Simulation summary

| Formula | Space group | System | Theory | Remark | Result | measured |
|---|---|---|---|---|---|---|
| InTi₃N₄ | #221 | constrained to the Hf₃InN₄ lattice | MACE-MPA-0 (machine-learned potential) | - | bulk modulus 128 GPa | - |
| cubic barium metatitanate | #221 | uniaxial ε_[001] = +2%, ε⊥ = 0 | GW (G0W0@PBE) | - | calculated smallest direct gap 3.107 eV | unstrained BaTiO3 (Pm-3m): band gap 3.41 eV (thermal gap from high-temperature equilibrium conductivity (above 600 C), conductivity minimum vs PO2) |
| Mn5Fe3 | I4/mmm | - | DFT-PBEsol | doubtful | energy of formation 0.00 eV per atom | - |
| ZnMg₅O₆ | #12 | +1.5% isotropic strain within the (010) plane | DFT-PBE | - | mean electron mass 0.31 electron masses | - |